reduced-density amorphous InGaZnO4 (ρ = 4.75 g cm⁻³), O atom (bonded to 2 In, 1 Ga and 1 Zn; 2.51 Å from the defect) at interstitial H (charge -1; as H on metal; nearest metals In at 1.9 Å, In at 2.1 Å, In at 2.8 Å, In at 2.8 Å and Zn at 2.9 Å)
functional: LAK on r2SCAN geometries
remark: such values missed their lab check; a learned potential made the glass; the structure isn't a minimum in HSE06; usually not the lowest form at this charge
electric quadrupole coupling constant C_Q of the O-17 nucleus: 2.70 MHz

amorphous indium gallium oxide with an atomic In:Ga ratio of 1:2, O atom (bonded to 1 In and 2 Ga; 3.21 Å from the defect) at an O vacancy (charge +2; the missing O was bonded to 1 In and 2 Ga; nearest metals Ga at 1.8 Å, Ga at 2.2 Å, In at 2.7 Å, Ga at 3.5 Å and Ga at 3.5 Å)
functional: HSE06 on r2SCAN geometries
remark: such values missed their lab check; a learned potential made the glass; includes a lasting rearrangement of the glass
electric quadrupole coupling constant C_Q of the O-17 nucleus: 6.52 MHz

amorphous indium zinc oxide with an atomic In:Zn ratio of 5:1, O atom (bonded to 3 In and 1 Zn; 2.96 Å from the defect) at an O vacancy (charge 0; the missing O was bonded to 3 In; nearest metals In at 1.9 Å, In at 2.5 Å, In at 2.5 Å, In at 3.1 Å and In at 3.3 Å)
functional: HSE06 on r2SCAN geometries
remark: such values missed their lab check; a learned potential made the glass; it may ionize in a larger cell; the sign means little, as η is near 1
electric quadrupole coupling constant C_Q of the O-17 nucleus: -3.59 MHz

amorphous phase of In-Ga-Zn-O with 2:1:1 cation stoichiometry, O atom (bonded to 3 In and 1 Zn; 3.83 Å from the defect) at interstitial H (charge +1; as a hydroxyl; nearest metals Ga at 2.5 Å, Zn at 2.6 Å, In at 2.7 Å, Zn at 2.8 Å and In at 3.0 Å)
functional: LAK on r2SCAN geometries
remark: such values missed their lab check; a learned potential made the glass; includes a lasting rearrangement of the glass; the sign means little, as η is near 1
electric quadrupole coupling constant C_Q of the O-17 nucleus: -1.65 MHz

amorphous phase of In-Ga-Zn-O with 5:1:3 cation stoichiometry, O atom (neighbours In at 2.13 Å (which has 5 O), Zn at 2.14 Å (5 O), In at 2.19 Å (6 O), In at 2.41 Å (6 O); 3.87 Å from the defect) at interstitial H (charge -1; as H on metal; nearest metals In at 2.0 Å, In at 2.1 Å, In at 2.3 Å, Zn at 2.8 Å and Ga at 3.4 Å)
functional: LAK on r2SCAN geometries
remark: such values missed their lab check; a learned potential made the glass; usually not the lowest form at this charge; the sign means little, as η is near 1
electric quadrupole coupling constant C_Q of the O-17 nucleus: -1.06 MHz
quadrupolar asymmetry: 0.97

amorphous gallium zinc oxide with an atomic Ga:Zn ratio of 1:5, O atom (bonded to 1 Ga and 2 Zn; 3.28 Å from the defect) at an O vacancy holding one H (charge +1; as H on metal; the missing O was bonded to 4 Zn; nearest metals Zn at 1.8 Å, Zn at 1.9 Å, Zn at 1.9 Å, Zn at 2.7 Å and Ga at 3.8 Å)
functional: LAK on r2SCAN geometries
remark: such values missed their lab check; a learned potential made the glass
electric quadrupole coupling constant C_Q of the O-17 nucleus: 3.97 MHz

amorphous In-Ga-Zn oxide (In:Ga:Zn = 1:3:2), O atom (bonded to 1 In, 1 Ga and 1 Zn; 3.01 Å from the defect) at an O vacancy (charge 0; the missing O was bonded to 2 Ga and 1 Zn; nearest metals Ga at 1.6 Å, Ga at 1.7 Å, Zn at 1.8 Å, Ga at 3.7 Å and Zn at 3.9 Å)
functional: LAK on r2SCAN geometries
remark: such values missed their lab check; a learned potential made the glass
electric quadrupole coupling constant C_Q of the O-17 nucleus: 4.90 MHz

amorphous indium gallium oxide with an atomic In:Ga ratio of 1:1, O atom (bonded to 3 Ga; 3.07 Å from the defect) at interstitial H (charge -1; as a hydroxyl; nearest metals Ga at 2.4 Å, Ga at 2.5 Å, Ga at 2.5 Å, Ga at 2.8 Å and In at 2.9 Å)
functional: r2SCAN meta-GGA
remark: such values missed their lab check; a learned potential made the glass; it may ionize in a larger cell; metals trap two of the electrons, and in HSE06 such forms are almost never as stable as charge +1; includes a lasting rearrangement of the glass
electric quadrupole coupling constant C_Q of the O-17 nucleus: 4.39 MHz
quadrupolar asymmetry: 0.51